SrCuFe2F8 (space group Cmmm)
functional: GGA-PBEsol
energy of formation: -2.31 eV/atom

MgYGaS4 (space group Imma), neutral magnesium-on-gallium antisite defect (Mg(Ga)), cell size N_atoms = 28
functional: HSE
remark: doubtful
net spin moment of the cell: 0.250 μB
largest spin moment on one atom: 0.057 μB